Simulation summary

When substitutional germanium on the arsenic site in diarsenic trioxide (C2) (1/12 substitution) is calculated with HISS, the calculated HOMO-LUMO gap is 2.499 eV, the net spin magnetisation per cell is 1 μB and the largest on-site spin moment is 0.158 μB.
When substitutional sodium on the germanium site (site 2 of 3) in IrGe4 (P3121) (1/24 substitution) is calculated with DFT-PBEsol, the near-Fermi-level density of states (DOS, window half-width ≈ 0.4 eV) is 0.302 states/eV per atom.
We ran DFT-r2SCAN on Hf4RhZn (P4/mmm) and found that its lattice parameter a is 3.251 angstrom and its lattice parameter c is 10.82 angstrom.
We ran HISS on the (100) surface of Rb2TiCl4Br2 (I4/mmm) (3.6 Å film) and found that its EA is 4.04 eV.